Simulation summary

[HISS] Ga vacancy with added H near the interface of Si3N4 on the polar faces of Al0.25Ga0.75N, 3.2 Å into the Al0.25Ga0.75N from interface 1, the metal face, (0001), of Al0.25Ga0.75N against Si3N4 (remark: one site in one model; shallow levels aren't counted; the defect moves or rebonds away from this site; includes a wider rearrangement of the stack; a broken-symmetry spin state): thermodynamically stable charge state for EF at the Al0.25Ga0.75N valence band maximum = 4 e, stable charge state at the CBM of Al0.25Ga0.75N = -2 e
[r2SCAN] N vacancy near the interface of a SiO2 layer on the polar faces of Al0.25Ga0.75N, 3.9 Å into the Al0.25Ga0.75N from interface 1, the metal face, (0001), of Al0.25Ga0.75N against SiO2, at a site bonded to 2 Al + 2 Ga (remark: one site in one model; shallow levels aren't counted; includes a wider rearrangement of the stack): thermodynamically stable charge state for EF at the Al0.25Ga0.75N valence band maximum = 3 e, stable charge state at the CBM of Al0.25Ga0.75N = -1 e